According to r2SCAN+SOC, a neutral Sn-on-Pd antisite defect (Sn_Pd) in tetragonal Au1 La1 Pd1 Sn2 [P4/nmm] (30-atom cell) has a density of states within about 0.4 eV of the Fermi level of 0.379 states/eV per atom.

According to vdW-DF-cx, tetragonal Se1 Ta2 [P4/nmm] has a density of states within about 0.4 eV of the Fermi level of 0.600 states/eV per atom.

At the HSE06 level, orthorhombic Mo1 Ni1 P1 [Pnma] shows a density of states within about 0.4 eV of the Fermi level of 0.467 states/eV per atom.

According to HSE06, tetragonal Ca1 La2 N1 Sb1 [P4/mmm] has a density of states within about 0.4 eV of the Fermi level of 0.519 states/eV per atom.

At the optPBE-vdW level, a neutral Ti-on-Pt antisite defect (Ti_Pt) (site 1 of 2) in trigonal Pt3 Te8 Ti1 [P-3m1] (36-atom cell) shows a density of states within about 0.4 eV of the Fermi level of 0.573 states/eV per atom.

According to AM05, hexagonal Ba1 Ga6 Ni4 [P-6m2] has a density of states within about 0.4 eV of the Fermi level of 0.435 states/eV per atom.

According to LDA, a neutral Si vacancy (V_Si) (site 5 of 5) in orthorhombic C1 Si4 [Imm2] (30-atom cell) has a density of states within about 0.4 eV of the Fermi level of 0.171 states/eV per atom.

At the HSE06 level, tetragonal Ag1 Al3 Ba1 [I4mm] shows a density of states within about 0.4 eV of the Fermi level of 0.381 states/eV per atom.

According to r²SCAN, La substituting for Mo in A15 Mo3Sn [Pm-3n] (4.17% La) has a density of states within about 0.4 eV of the Fermi level of 0.560 states/eV per atom.

According to vdW-DF2, orthorhombic C1 Si1 Ti1 V1 [Pmm2] has a density of states within about 0.4 eV of the Fermi level of 0.655 states/eV per atom.

According to HSEsol, a neutral Sc-on-Y antisite in YSc2O4 [Cmcm] (42-atom cell) has a density of states within about 0.4 eV of the Fermi level of 0.132 states/eV per atom.

At the PBEsol level, a Nb-on-Si substitution (Nb_Si) in Heusler MnFe2Si (1 in 8) shows a density of states within about 0.4 eV of the Fermi level of 0.849 states/eV per atom, a spin polarisation near the Fermi level of 77.07 %, a net spin moment of the cell of 24.91 μB and a largest spin moment on one atom of 2.379 μB.

According to HSE06, tetragonal Mo3 Ni2 Ru3 [P4mm] has a density of states within about 0.4 eV of the Fermi level of 0.578 states/eV per atom.

At the AM05 level, Pd substituting for Ir in L12 TiIr3 [Pm-3m] (1 in 24) shows a density of states within about 0.4 eV of the Fermi level of 0.726 states/eV per atom.

According to PBEsol, a neutral Zn vacancy (V_Zn) in tetragonal ordered Mg2.5Zn0.5Ga2 [P4/mmm] (40-atom cell) has a density of states within about 0.4 eV of the Fermi level of 0.370 states/eV per atom.

According to HSE06, a Sc-on-Zr substitution (Sc_Zr) in orthorhombic C4 Ta3 Zr1 [Pmmm] (1 in 4) has a density of states within about 0.4 eV of the Fermi level of 0.270 states/eV per atom.

At the HSEsol level, a neutral Au vacancy (8-fold site) in Au6Cu [P4/mmm] (28-atom cell) shows a density of states within about 0.4 eV of the Fermi level of 0.228 states/eV per atom.

At the HSE06 level, trigonal ordered TaMoSe2.5Te1.5 [P3m1] shows a density of states within about 0.4 eV of the Fermi level of 0.153 states/eV per atom, a spin polarisation near the Fermi level of -16.31 % and a largest spin moment on one atom of 0.489 μB.

According to PBEsol, a neutral Sn vacancy (V_Sn) in tetragonal Ni2 Sn1 Zr2 [P4_2/mnm] (40-atom cell) has a density of states within about 0.4 eV of the Fermi level of 0.658 states/eV per atom.

According to PBEsol, a neutral In vacancy (V_In) in orthorhombic Au3 In1 Pd2 [Fddd] (36-atom cell) has a density of states within about 0.4 eV of the Fermi level of 0.356 states/eV per atom.

At the r²SCAN level, HfZr2Fe4Co5 [P1] shows a density of states within about 0.4 eV of the Fermi level of 0.779 states/eV per atom, a spin polarisation near the Fermi level of -35.30 %, a largest spin moment on one atom of 2.747 μB and an energy of mixing from HfZr2Co9 and HfZr2Fe9 in the R-3m structure of -98.91 meV/atom.

At the LDA level, triclinic Ag1 Au5 [P-1] shows a density of states within about 0.4 eV of the Fermi level of 0.263 states/eV per atom.

According to PBEsol, Hf substituting for Zr (site 1 of 2) in Zr3W3C5 [Cm] (11.1% Hf) has a density of states within about 0.4 eV of the Fermi level of 0.361 states/eV per atom.

According to PBEsol, trigonal Al3 Fe8 Sc1 [P3m1] has a density of states within about 0.4 eV of the Fermi level of 1.081 states/eV per atom, a spin polarisation near the Fermi level of -1.09 % and a largest spin moment on one atom of 1.237 μB.